First-principles data

With HISS, we obtain for Hf8C5N3 (space group R-3m, no. 166) a N(E) within ~0.4 eV of EF of 0.156 states/eV per atom.
With EV93, we obtain for V substituting for W in Pb2CoWO6 (space group C2/m) (1 in 4) (remark: not the ground state; doubtful) a calculated width of the largest electronic gap close to EF of 0.339 eV.
Calculations on the (010) surface of Pb5SSe3Te (space group Cm) (8.7 Å film) with r2SCAN yield a calculated smallest direct gap of 1.512 eV.
Calculations on oxygen replacing sulfur in Ca2SCl2 (space group R-3m, no. 166) (1/7 substitution) with HSE06+D3(BJ) yield a calculated width of the largest electronic gap close to EF of 4.973 eV and a calculated occupied-unoccupied gap of 4.973 eV.
Calculations on a neutral Ar interstitial in Zr2Ti2GeSi (space group P4mm) (24-atom cell) with optB86b-vdW yield a N(E) within ~0.4 eV of EF of 0.722 states/eV per atom.
Calculations on a (100) slab of intermetallic IrPd2Zn5 (space group I4/mmm, no. 139) (9.7 Å thick) with PBEsol yield a WF of 4.72 eV.
Calculations on platinum replacing gold (9-fold site) in barium gold silicide (BaAu3Si) (space group I4mm, no. 107) (1/15 substitution) with optB88-vdW yield a N(E) within ~0.4 eV of EF of 0.413 states/eV per atom.
With LDA, we obtain for a (100) slab of BaAg2BSe4 (space group I-42m, no. 121) (6.8 Å thick) (remark: doubtful: it includes the strain energy of another functional's geometry) a γ_surf of 0.57 J/m^2.
With PBEsol, we obtain for the (11-20) surface of ZrTa2SiC4 (space group P3m1) (8.4 Å film) a γ_surf of 1.84 J/m^2.
Calculations on La2SeSTe4 (space group Pm, no. 6) with rev-vdW-DF2 yield a N(E) within ~0.4 eV of EF of 0.195 states/eV per atom.
Calculations on a (110) slab of indium vanadium oxide (In2V2O7) (space group C2/m, no. 12) (15.4 Å thick) with PBEsol yield an EA of 5.47 eV.
Calculations on tin germanide (SnGe2) (space group C2/m, no. 12) with PBEsol yield a volume per atom of 26.6 A^3/atom.
With optB88-vdW, we obtain for Hf2NbZr3GeSi2 (space group Amm2, no. 38) a calculated bandgap energy of 0.00 eV.
With vdW-DF3-opt1, we obtain for a neutral Pt vacancy (site 1 of 3) in Pt5Pd3 (space group R-3m) (32-atom cell) a N(E) within ~0.4 eV of EF of 1.605 states/eV per atom.
Calculations on the (11-20) surface of C40 TaSi2 (space group P6422) (3.2 Å film) with PBEsol (remark: doubtful) yield a N(E) within ~0.2 eV of EF of 0.607 states/eV per atom.
Calculations on Bi3SbS2Se2Te2 (space group Pm, no. 6) with rev-vdW-DF2 yield a formation enthalpy of -0.34 eV atom⁻¹.
Calculations on Pt substituting for In in orthorhombic InS (space group Pnnm) (1 in 16) with r2SCAN (remark: doubtful) yield a substitutional energy of 2.43 eV.
Calculations on potassium rubidium bromide (K5RbBr6) (space group Cm, no. 8) with PET-OMAD-S+D3(BJ) (machine-learned potential) yield an isotropic aggregate VS of 1.546 km s⁻¹ and a Debye temperature derived from elastic moduli of 159.5 K.
Calculations on a neutral gallium vacancy (site 5 of 5) in ordered In0.375Ga0.625As (space group Pm, no. 6) (32-atom supercell) with LDA yield a calculated occupied-unoccupied gap of 0.000 eV.
With TM, we obtain for HfTa3C2As2 (space group P3m1) a N(E) within ~0.4 eV of EF of 0.266 states/eV per atom.
With r²SCAN+rVV10, we obtain for lead replacing scandium (site 3 of 3) in scandium indium aluminum nitride (Sc3InAl3N7) (space group Cm, no. 8) (1/9 substitution) (remark: doubtful: the cells may differ in a second way, such as a distortion that only some of them made, so their differences needn't come from the stated change) a substitutional energy of 8.06 eV.
Calculations on intermetallic TaFePt2 (space group I4/mmm, no. 139) with r2SCAN yield a N(E) within ~0.4 eV of EF of 0.469 states/eV per atom, a spin polarisation near the Fermi level of -46.84 % and a maximum atom-resolved spin moment of 2.904 μ_B.
Calculations on iodine replacing selenium (site 1 of 3) in ordered SiS0.5Se1.5 (space group Cm, no. 8) (1/24 substitution) with r²SCAN+D3(BJ) yield a total spin moment ms of the cell of 1 μ_B and a maximum atom-resolved spin moment of 0.141 μ_B.
With HSE06, we obtain for Na2LiCa6N3Te3 (space group C2/m, no. 12) a calculated bandgap energy of 1.16 eV.